Computed values

With r²SCAN, we obtain for cerium nickel zinc silicide (Ce2Ni3ZnSi4) (P-4m2) a ρλ figure of merit along the worst transport axis of 34.2 ×10⁻¹⁶ Ω m².